{"formula": "C22H26O4", "sg": "P-1, triclinic", "xc": "r²SCAN+rVV10", "average Bader volume of C [Å³]": 10.1, "average Bader volume of H [Å³]": 6.7, "average Bader volume of O [Å³]": 15.5}
{"formula": "Mg6AgSn", "sg": "P-6m2, hexagonal", "xc": "r²SCAN", "Drude plasma energy ħΩ_p [eV]": 5.00, "Fermi-surface rms average of vF [×10⁵ m/s]": 7.87, "electrical resistivity times electron MFP [×10⁻¹⁶ Ω m²]": 16.6, "plasma frequency along the direction where it is lowest [eV]": 4.74, "max. plasma freq. [eV]": 5.12, "ρ0λ along the best axis [×10⁻¹⁶ Ω m²]": 16.1}
{"formula": "MgNi2RhC", "sg": "P4/mmm", "xc": "r²SCAN", "ε2^inter(0.5 eV)": 27, "ε2^inter(0.75 eV)": 28, "ε2^inter(1 eV)": 40, "ε2^inter(1.25 eV)": 32, "ε2^inter(1.5 eV)": 23, "ε2^inter(2 eV)": 17}
{"formula": "NaSrAsO4", "sg": "Pnma, orthorhombic", "xc": "r²SCAN", "minimum arsenic–oxygen bond distance d_min [Å]": 1.68, "minimum sodium–oxygen bond distance d_min [Å]": 2.38, "minimum strontium–oxygen bond distance d_min [Å]": 2.46}